1. Ir(CH2CHCH) adsorbed on Ir(211): rev-vdW-DF2 shortest Ir-Ir bond length at the adsorbate/surface interface 2.60 Å, minimum bond length from adsorbed-species carbon to surface iridium 2.08 Å, maximum C–H bond distance in the adsorbate 1.10 Å, maximum Ir–C bond distance in the adsorbate 2.25 Å, longest intra-adsorbate C-C bond length 1.49 Å